H interstitial near the amorphous Al2O3/bixbyite In2O3(001) interface, 0.4 Å into the amorphous Al2O3 from interface 2, bonded to 1 O at charge +1, bonded to 1 In at charge -1
functional: HSE06
remark: one site in one model; shallow levels aren't counted
energetically favored defect charge across the full bandgap of bixbyite In2O3: 1 e